crystal, system, functional, remark, tilt of the tails from the surface normal [degrees]
"4H-SiC(0001), with one OH on each top Si atom", "ordered monolayer of the silanetriol C12H25F3O3Si (O-H* + R-Si(OH)3 → O-Si(OH)2R* + H2O, R = 12,12,12-trifluorododecyl), 1-molecule cell, 4.07 molecules/nm²", rev-vdW-DF2, this kind of calculation missed its lab check; on the hexagonally stacked one of this polytype's two terraces; such tilts were far too large; the silanes aren't cross-linked, 43